First-principles data

PET-MAD-S 1.6 (machine-learned potential) gives trigonal ordered In0.5Ga0.5Sb (#156) ((10-10) biaxial strain, ε = -2%) (remark: without LO-TO splitting) a highest Γ-point phonon frequency of 215 cm^-1.

Stillinger-Weber (force field) gives a freestanding sheet of MoSSe (strained -1% along both in-plane axes) (remark: without LO-TO splitting) a highest Γ-point phonon frequency of 480 cm^-1.

r2SCAN meta-GGA predicts that orthorhombic Ca2Si (#62) (ε = -3% along [010], all other strain components zero) (remark: without LO-TO splitting) has a highest Γ-point phonon frequency of 281 cm^-1.

MACE-MPA-0 (machine-learned potential) predicts that cubic CoTi2 (#225) (remark: without LO-TO splitting) has a highest Γ-point phonon frequency of 243 cm^-1.

MACE-MPA-0 (machine-learned potential) predicts that trigonal Au4Ag2Pd3Sb3 (#156) (remark: without LO-TO splitting) has a highest Γ-point phonon frequency of 204 cm^-1.

PET-MAD-S 1.6+D3(BJ) (machine-learned potential) gives trigonal AuCuBrI (#156) (remark: without LO-TO splitting) a highest Γ-point phonon frequency of 174 cm^-1.

GGA-PBE gives tetragonal SrCu2O2 (#141) ((001) biaxial strain, ε = +0.8%) (remark: without LO-TO splitting) a highest Γ-point phonon frequency of 579 cm^-1.

GGA-PBEsol gives cubic PrN (#225) ((001) biaxial strain, ε = +0.5%) (remark: without LO-TO splitting) a highest Γ-point phonon frequency of 267 cm^-1.